DFT results

La2CoAl8 (Cmmm, orthorhombic), point defect Hg(Al) (site 3 of 3), 1 of 24 replaced / PET-OMat-S (machine-learned potential) / substitution energy 0.67 eV
ordered ZnSnAs0.5Sb1.5 (C2, monoclinic), point defect Te(Sb) (site 1 of 2), 1 of 12 replaced / DFT-HSE06 (remark: doubtful) / substitution energy 0.26 eV
BaMgAu2Ga (I-4m2, tetragonal), point defect Cd(Au), 1 of 10 replaced / r²SCAN+SOC (remark: doubtful: it includes the strain energy of another functional's geometry) / substitution energy 1.02 eV
ordered Zr0.5Ti0.5TaN2 (Pmm2, orthorhombic), point defect Hf(Zr), -1% biaxial strain in the (001) plane (indexed on the ordered cell), 1 in 4 / DFT-PBEsol (remark: doubtful) / substitution energy -0.12 eV
LaPdCd (P31m, trigonal), point defect Li(Pd) (next to 3 Cd and 6 La), 1 of 9 replaced / MS-PBEl (remark: doubtful: it includes the strain energy of another functional's geometry) / substitution energy 1.74 eV
Al5PAsSb3 (R3m), Zn substituting for Al (next to 3 P and 1 Sb), 1 in 20 / rMS-RPBEl (remark: doubtful: it includes the strain energy of another functional's geometry) / substitution energy 0.78 eV
ecandrewsite (zinc metatitanate), point defect As(Ti), 1 of 8 replaced / PET-OMat-S (machine-learned potential) / substitution energy 6.10 eV
SrHfZr2N4 (R3m, rhombohedral), point defect Ti(Zr) (site 2 of 2), 1 of 8 replaced / DFT-HSE06 (remark: doubtful: it includes the strain energy of another functional's geometry) / substitution energy 0.73 eV
KGa3 (F222), Ge substituting for Ga (6-fold site), 1 in 18 / DFT-PBEsol / substitution energy 0.57 eV
ZnBF5 (C2/c), Bi substituting for Zn, 1 in 4 / DFT-PBEsol / substitution energy 1.88 eV
Sr3Cu2Ga7 (C2/m, monoclinic), point defect Mn(Cu), 1 of 6 replaced / DFT-r2SCAN / substitution energy 0.06 eV
Y4TaN5 (I4, tetragonal), point defect As(N) (6-fold site), 1 of 20 replaced / SCAN+rVV10 (remark: doubtful: it includes the strain energy of another functional's geometry) / substitution energy 3.58 eV
CoPd3Si4 (Pm, monoclinic), point defect Bi(Si) (site 4 of 4), 1 of 16 replaced / DFT-r2SCAN / substitution energy 2.19 eV
Sn6GeSi5 (Pm, monoclinic), point defect Sb(Si) (site 3 of 5), 1 of 10 replaced / DFT-r2SCAN / substitution energy 0.29 eV
Cu3SbS4 (Pmn21), Si substituting for Cu (site 1 of 2), 1 in 12 / DFT-HSE06 / substitution energy 0.66 eV
PtSTe (Pm, monoclinic), point defect Se(S) (site 3 of 4), 1 of 16 replaced / HSE06+D3(BJ) (remark: doubtful: it relaxed to a cell whose proportions differ from the given one's by over 8%) / substitution energy -0.03 eV